DFT results

## rhombohedral Au3CuZn4 (space group R-3m)
r2SCAN results
interband ε2 (0.5 eV): 53
interband ε2 (0.75 eV): 27
interband ε2 (1 eV): 9.7
interband ε2 (1.25 eV): 4.9
interband ε2 (1.5 eV): 3.2
interband ε2 (2 eV): 6.4

## monoclinic BiHf2Zr (space group P2_1/m)
r2SCAN results
interband ε2 (0.5 eV): 41
interband ε2 (0.75 eV): 36
interband ε2 (1 eV): 28
interband ε2 (1.25 eV): 25
interband ε2 (1.5 eV): 23
interband ε2 (2 eV): 17